According to ωB97M-V/SMD//B3LYP-D4, Si–N bond cleavage by F⁻ in the silicon nitride cluster model Si(OH)₂F-NHSiH₃ in aqueous solution (3 extra explicit H2O, [etchant] = 1 M, associative pathway) (remark: this method missed its lab check) has a ΔG_PC relative to isolated reactants (T = 25 °C) of -23.5 kJ mol⁻¹. At the DLPNO-CCSD(T)/CBS//B3LYP-D4 plus ωB97M-V/SMD solvation level, the aqueous cleavage of the Si-Si bond of SiH2(SiH3)-SiH3 (a cluster model of silicon) by NH2O⁻ (3 further explicit waters, etchant at 1 mol/L, associative path) (remark: this method missed its lab check) shows a ΔG_PC relative to isolated reactants (T = 25 °C) of -55.8 kJ mol⁻¹.